Mg6Rh2Ag (space group P4_2/mnm, No. 136) by r2SCAN meta-GGA => electrons per atom (filled shells, Rh 4d) 9.0, band centre from the Fermi level (filled shells, Rh 4d) -1.95 eV, electrons per atom (filled shells, Ag 4d) 9.9, band centre from the Fermi level (filled shells, Ag 4d) -5.79 eV
Ca2Pt3GaGe4 (space group P-4m2, No. 115) by r2SCAN meta-GGA => electrons per atom (filled shells, Pt 5d) 9.1, band centre from the Fermi level (filled shells, Pt 5d) -3.90 eV, electrons per atom (filled shells, Ga 4s) 1.1, band centre from the Fermi level (filled shells, Ga 4s) -7.04 eV, electrons per atom (filled shells, Ga 4p) 2.3, band centre from the Fermi level (filled shells, Ga 4p) -4.49 eV
MgHf4SnC2 (space group P-6m2) by r2SCAN meta-GGA => electrons per atom (filled shells, C 2p) 3.3, band centre from the Fermi level (filled shells, C 2p) -3.74 eV
Cs2Rb4ZnFeO5 (space group Cm, No. 8) by r²SCAN+U => electrons per atom (filled shells, Fe 3d) 6.1, band centre from the valence band top (filled shells, Fe 3d) -3.20 eV, electrons per atom (filled shells, O 2p) 5.4, band centre from the valence band top (filled shells, O 2p) -1.77 eV
AlCrO3 (space group R-3, No. 148) by r²SCAN+U => electrons per atom (filled shells, Cr 3d) 4.1, band centre from the valence band top (filled shells, Cr 3d) -1.97 eV, electrons per atom (filled shells, Al 3p) 0.6, band centre from the valence band top (filled shells, Al 3p) -4.60 eV, electrons per atom (filled shells, O 2p) 5.1, band centre from the valence band top (filled shells, O 2p) -3.44 eV
perovskite SrTaO2N (space group I4/mcm) by r2SCAN meta-GGA => electrons per atom (filled shells, Ta 5d) 2.5, band centre from the valence band top (filled shells, Ta 5d) -4.54 eV, electrons per atom (filled shells, O 2p) 5.0, band centre from the valence band top (filled shells, O 2p) -4.39 eV, electrons per atom (filled shells, N 2p) 4.4, band centre from the valence band top (filled shells, N 2p) -1.82 eV
CuZn2Ga6 (space group R3) by r2SCAN meta-GGA => electrons per atom (filled shells, Ga 4p) 2.1, band centre from the Fermi level (filled shells, Ga 4p) -3.76 eV
K2AgPSe4 (space group Fddd, No. 70) by r²SCAN+rVV10 => electrons per atom (filled shells, K 3p) 6.0, band centre from the valence band top (filled shells, K 3p) -13.60 eV, electrons per atom (filled shells, Ag 4d) 9.9, band centre from the valence band top (filled shells, Ag 4d) -3.19 eV, electrons per atom (filled shells, P 3p) 3.0, electrons per atom (filled shells, Se 4p) 4.7
CaAu12 (space group I4/mmm) by r2SCAN meta-GGA => electrons per atom (filled shells, Au 5d) 9.8, band centre from the Fermi level (filled shells, Au 5d) -4.27 eV
ErNiGe2 (space group Immm) by r2SCAN meta-GGA => electrons per atom (filled shells, Ge 4p) 2.9, band centre from the Fermi level (filled shells, Ge 4p) -3.55 eV
Ti4Ta2Al3N3 (space group C2/c, No. 15) by r2SCAN meta-GGA => electrons per atom (filled shells, Ti 3d) 2.8, band centre from the Fermi level (filled shells, Ti 3d) -2.58 eV, electrons per atom (filled shells, Ta 5d) 3.7, band centre from the Fermi level (filled shells, Ta 5d) -3.25 eV, electrons per atom (filled shells, Al 3p) 2.3, band centre from the Fermi level (filled shells, Al 3p) -3.26 eV
YZrRh2 (space group P4/mmm, No. 123) by r2SCAN meta-GGA => electrons per atom (filled shells, Y 4d) 2.1, band centre from the Fermi level (filled shells, Y 4d) -2.96 eV, electrons per atom (filled shells, Zr 4d) 2.8, band centre from the Fermi level (filled shells, Zr 4d) -2.81 eV, electrons per atom (filled shells, Rh 4d) 8.4, band centre from the Fermi level (filled shells, Rh 4d) -2.90 eV
ScZr3Pd4 (space group I4/mmm) by r2SCAN meta-GGA => electrons per atom (filled shells, Sc 3d) 1.7, band centre from the Fermi level (filled shells, Sc 3d) -2.63 eV, electrons per atom (filled shells, Zr 4d) 2.9, band centre from the Fermi level (filled shells, Zr 4d) -2.28 eV, electrons per atom (filled shells, Pd 4d) 9.2, band centre from the Fermi level (filled shells, Pd 4d) -3.78 eV
Mg6PdAu5 (space group Immm, No. 71) by r2SCAN meta-GGA => electrons per atom (filled shells, Pd 4d) 9.7, band centre from the Fermi level (filled shells, Pd 4d) -2.99 eV, electrons per atom (filled shells, Au 5d) 9.8, band centre from the Fermi level (filled shells, Au 5d) -5.11 eV
Y2NiIrSi4 (space group Amm2, No. 38) by r2SCAN meta-GGA => electrons per atom (filled shells, Y 4d) 2.2, band centre from the Fermi level (filled shells, Y 4d) -2.86 eV, electrons per atom (filled shells, Ni 3d) 8.9, band centre from the Fermi level (filled shells, Ni 3d) -2.64 eV, electrons per atom (filled shells, Ir 5d) 8.2, band centre from the Fermi level (filled shells, Ir 5d) -3.65 eV
CuSbTe (space group C2/m, No. 12) by r²SCAN+rVV10 => electrons per atom (filled shells, Te 5s) 1.9, band centre from the Fermi level (filled shells, Te 5s) -11.95 eV, electrons per atom (filled shells, Te 5p) 4.5, band centre from the Fermi level (filled shells, Te 5p) -3.55 eV
MgCuP (space group P-62m) by r2SCAN meta-GGA => electrons per atom (filled shells, Cu 3d) 9.8, band centre from the Fermi level (filled shells, Cu 3d) -4.00 eV, electrons per atom (filled shells, P 3p) 4.8, band centre from the Fermi level (filled shells, P 3p) -4.56 eV
Hf2Co2Al (space group Cmmm, No. 65) by r2SCAN meta-GGA => electrons per atom (filled shells, Hf 5d) 3.1, band centre from the Fermi level (filled shells, Hf 5d) -2.32 eV, electrons per atom (filled shells, Co 3d) 7.9, band centre from the Fermi level (filled shells, Co 3d) -1.88 eV, electrons per atom (filled shells, Al 3p) 2.4, band centre from the Fermi level (filled shells, Al 3p) -2.70 eV
Co2MnAl (space group P4/mmm, No. 123) by r2SCAN meta-GGA => electrons per atom (filled shells, Co 3d) 8.0, band centre from the Fermi level (filled shells, Co 3d) -1.69 eV, electrons per atom (filled shells, Mn 3d) 5.7, band centre from the Fermi level (filled shells, Mn 3d) -2.21 eV, electrons per atom (filled shells, Al 3p) 2.5, band centre from the Fermi level (filled shells, Al 3p) -3.74 eV
C7H9Br4NTi (space group Aea2, No. 41) by r²SCAN+rVV10 => electrons per atom (filled shells, N 2p) 3.6, band centre from the valence band top (filled shells, N 2p) -4.39 eV, electrons per atom (filled shells, H 1s) 0.7, band centre from the valence band top (filled shells, H 1s) -4.79 eV, electrons per atom (filled shells, Ti 3d) 2.3, band centre from the valence band top (filled shells, Ti 3d) -1.98 eV
Cu5GaSi (space group Cmcm, No. 63) by r2SCAN meta-GGA => electrons per atom (filled shells, Si 3p) 3.4, band centre from the Fermi level (filled shells, Si 3p) -4.65 eV
Ta3Mo2Ir (space group Cmmm, No. 65) by r2SCAN meta-GGA => electrons per atom (filled shells, Ta 5d) 3.8, band centre from the Fermi level (filled shells, Ta 5d) -2.83 eV, electrons per atom (filled shells, Mo 4d) 5.4, band centre from the Fermi level (filled shells, Mo 4d) -2.35 eV, electrons per atom (filled shells, Ir 5d) 7.8, band centre from the Fermi level (filled shells, Ir 5d) -3.91 eV
Nb6InSn (space group Amm2, No. 38) by r2SCAN meta-GGA => electrons per atom (filled shells, Sn 5s) 1.2, band centre from the Fermi level (filled shells, Sn 5s) -8.47 eV, electrons per atom (filled shells, Sn 5p) 2.9, band centre from the Fermi level (filled shells, Sn 5p) -3.29 eV
MnPd4Sb (space group C2/m, No. 12) by r2SCAN meta-GGA => electrons per atom (filled shells, Mn 3d) 5.4, band centre from the Fermi level (filled shells, Mn 3d) -3.29 eV, electrons per atom (filled shells, Pd 4d) 9.4, band centre from the Fermi level (filled shells, Pd 4d) -2.93 eV, electrons per atom (filled shells, Sb 5s) 1.5, band centre from the Fermi level (filled shells, Sb 5s) -10.42 eV